Calculated properties

Task: estimate the a search for hops corrected in HSE06 (with a learned potential, which alone relaxed some or all structures) result for Mn2HfO6 [P-31m] (ion: O, by: vacancy, directions: 1).
Answer: activation energy for oxygen migration by the vacancy mechanism along the most favourable path, calculated with HSE06 1.67 eV